## GaInPd4Nb2 [#47], Zn-on-Pd substitution, 1 in 16
r2SCAN meta-GGA results
density of states within about 0.4 eV of the Fermi level: 0.614 states/eV per atom

## BiAlO4(100) surface [#65], 13.0 Å film
r²SCAN+D3(BJ)-ATM results
surface energy: 1.85 J/m2

## Al2SiGeO6 [P31m]
r2SCAN meta-GGA results
bulk modulus: 154 GPa

## CuZrGe [#139], Ga-on-Ge substitution, 10% Ga
DFT-LDA results
density of states within about 0.4 eV of the Fermi level: 0.391 states/eV per atom

## hafnium germanate [#15], Na-on-Ge substitution, 1 in 4
r2SCAN meta-GGA results
net spin moment of the cell: 3 μB
largest spin moment on one atom: 0.535 μB

## Al2Ni2Ru3Ti3(010) surface [#38], 8.3 Å film
HSEsol results
density of states within about 0.2 eV of the Fermi level: 0.480 states/eV per atom

## PdIn [Pm-3m], Sc substituting for In, 1 in 16
r2SCAN meta-GGA results
substitution energy: -1.26 eV

## MgCdS2 [R3m], (11-20) surface, 6.1 Å film
r2SCAN meta-GGA results
surface energy: 0.59 J/m2